- BaSn3O4 in P-62c: PBEsol Debye temperature derived from elastic moduli 236.4 K
- AlTa2W8 in C2/m: PBEsol Debye temperature derived from elastic moduli 333.3 K
- Mg2SnTe4 in I-42m: PBEsol Debye temperature derived from elastic moduli 143.9 K
- hexagonal diamond silicon in P63/mmc: PBEsol Debye temperature derived from elastic moduli 619.0 K; vs measured: Si (Fd-3m): Debye temperature = 647 K